Computed values

Crystal & Case & Theory & Result \\
\hline
gas-phase MoOCl$_3$ + Al(C$_2$H$_5$)$_3$ ligand-exchange product complex before dissociation into MoO(C$_2$H$_5$)Cl$_2$ and Al(C$_2$H$_5$)$_2$Cl & doublet & ωB97X-D3(BJ) & Mo–Cl distance (bond broken in the reaction) 2.53 angstrom; MBO of the Mo–Cl bond that breaks in the reaction 0.62; Al–C distance (bond broken in the reaction) 4.10 angstrom; MBO of the Al–C bond that breaks in the reaction 0.00; r(Mo–C) for the bond made in the reaction 2.08 angstrom; Mayer bond order of the new Mo–C bond made by the reaction 1.10 \\
ligand redistribution MoH$_2$Cl$_2$(g) + BH$_3$(g) → MoH$_3$Cl(g) + BH$_2$Cl(g) & - & ωB97X-D3(BJ) & bond length r(Mo–Cl) (reactant 1, reacting bond) 2.23 angstrom; Mayer bond index for the Mo-Cl bond that reacts in the first reactant 1.09; atomic charge of Mo in the first reactant from Hirshfeld population analysis 0.56 e; B–H bond length (reacting bond, second reactant) 1.20 angstrom; Mayer bond index for the B-H bond that reacts in the second reactant 0.98; Hirshfeld charge on B in the second reactant 0.18 e \\
the product complex of the gas-phase ligand exchange MoH3Cl2 + SiH4 → MoH4Cl + SiH3Cl & doublet & ωB97X-D3(BJ) & Mo–Cl distance (bond broken in the reaction) 4.07 angstrom; MBO of the Mo–Cl bond that breaks in the reaction 0.03; Si–H distance (bond broken in the reaction) 2.68 angstrom; MBO of the Si–H bond that breaks in the reaction 0.00; r(Mo–H) for the bond made in the reaction 1.67 angstrom; Mayer bond order of the new Mo–H bond made by the reaction 0.94 \\